First-principles data

According to r²SCAN, Al diffusing along the Σ7 (321) grain boundary with symmetric tilt about [1̄11] in face-centred cubic Ir (remark: this method missed its lab check) has a segregation energy from its most stable site in bulk Ir (negative if bound) of -0.08 eV.
At the r²SCAN level, Ti diffusion along the coincidence interface of Ir(111) with Si-terminated 3C-SiC(111) (matched at 4:3 surface cells, rotated by 30°, SiC strained by 1.9% and 1.9%) (remark: this method missed its lab check; an idealized interface) shows a segregation energy from its most stable site in bulk Ir (negative if bound) of -0.19 eV.